DFT results

At the PBEsol on HSE06 geometries level, a niobium dopant on a hafnium site next to a zirconium dopant on a hafnium site (Nb(Hf)–Zr(Hf)) in monoclinic hafnium dioxide (#14) (q = 0, S = 1/2, approximately C1 symmetry) shows a net spin on all the Hf atoms of 0.06 electrons, a net spin on all the Nb atoms of 0.68 electrons, a net spin on all the O atoms of 0.23 electrons and a net spin on all the Zr atoms of 0.03 electrons.